First-principles data

* LaRuB in P4/nmm, no spin: DFT-PBE mass density 6.61 g/cm^3, E$_{coh}$ per atom 6.09 eV/atom, DOS at the Fermi level 0.89 per eV per atom